Task: estimate the DFT (PBEsol) result for C on B's site next to N on B's site in h-BN (space group P63/mmc) (at the measured lattice, charge 0, C1 symmetry).
Answer: shortest C–N bond length at the defect 1.293 Å and average N–N bond length over 2 bonds to the defect N 1.406 Å

Q: What does r2SCAN+rVV10 give for a C atom (in C16H40N4Ta, which has no bond to the surface; bonded to N and 3 C) of reacted Ta(NtBu)(NEt2)3 (turned into C16H40N4Ta (with H from the slab, with no bond to the surface)) on Ru(0001), with a full layer of H in fcc hollows (coverage 0.63 per nm²) (remark: other products may be lower)?
A: The C–N bond length is 1.44 Å, the d_C-C is 1.53 Å and the height along the surface normal, measured from the adsorbate-free slab's topmost heavy atom is 7.8 Å.